Calculated properties

clean GaAs(110) surface, Cl atom (bonded to Ta; one of 5 alike) of intact adsorbed TaCl5, coverage = 0.74/nm2
functional: r2SCAN+rVV10
bonded Cl–Ta distance: 2.30 Å
z − z(top heavy atom of the adsorbate-free surface): 2.9 Å

adsorbate-free Co(0001), Cl atom (bonded to Ta, and to 2 Co of the surface; one of 2 alike) of intact adsorbed TaCl5, coverage = 1.19/nm2
functional: r2SCAN+rVV10
bonded Cl–Ta distance: 2.57 Å
minimum Cl–Co bond distance to the substrate: 2.40 Å
longest adsorbate–surface Cl–Co bond: 2.42 Å
z − z(top heavy atom of the adsorbate-free surface): 2.2 Å